Calculated properties

Calculations on Ca on Al's site next to interstitial Cu in alpha-Al2O3 in R-3c (charge -1, spin 1/2, about C3 symmetry, nucleus: O with 3 Al at 1.78 to 1.85 Å and 1 Ca at 2.47 Å, 1.78 Å from the atom with the most spin, mean of 3 alike) with PBEsol on HSE06 geometries (remark: this charge is never the stable one) yield a ¹⁷O A_iso of -40.1 MHz, an anisotropic ¹⁷O hyperfine coupling constant b (A∥ = a + 2b) of -2.50 MHz, an electric quadrupole interaction constant eQV_zz/h of O-17 of 2.72 MHz and a spin density integrated over the atom's Voronoi cell of 0.020 electrons. With DD-PBE0 on HSE06 geometries, we obtain for N replacing O paired with F replacing O in hafnon (HfSiO₄) (charge -1, spin 1/2, about Cs symmetry, nucleus: O with 1 Si at 1.64 Å and 2 Hf at 2.07 to 2.34 Å, 2.88 Å from the atom with the most spin, mean of 2 alike) (remark: this charge is never the stable one) a ¹⁷O A_iso of -46.4 MHz, an anisotropic ¹⁷O hyperfine coupling constant b (A∥ = a + 2b) of -9.25 MHz, an electric quadrupole interaction constant eQV_zz/h of O-17 of -2.94 MHz and a spin density integrated over the atom's Voronoi cell of 0.067 electrons. With r2SCAN on HSE06 geometries, we obtain for Ti replacing Hf paired with Sn replacing Hf in baddeleyite-type HfO₂ (charge -1, spin 1/2, about C1 symmetry, nucleus: O with 1 Hf at 2.01 Å, 1 Ti at 2.04 Å and 1 Sn at 2.08 Å, 2.04 Å from the atom with the most spin) (remark: in a test radical the isotropic part was over 25% off the all-electron value) a ¹⁷O A_iso of 2.94 MHz and an anisotropic ¹⁷O hyperfine coupling constant b (A∥ = a + 2b) of -1.49 MHz. Calculations on Tc replacing Mg in MgO in Fm3̄m (charge 0, spin 1/2, about D4h symmetry, nucleus: O with 6 Mg at 2.09 to 2.10 Å, 4.7 Å from the atom with the most spin, mean of 8 alike) with HSE06 yield a ¹⁷O A_iso of -0.55 MHz, an anisotropic ¹⁷O hyperfine coupling constant b (A∥ = a + 2b) of -0.21 MHz, an electric quadrupole interaction constant eQV_zz/h of O-17 of -0.05 MHz and a spin density integrated over the atom's Voronoi cell of 0.001 electrons.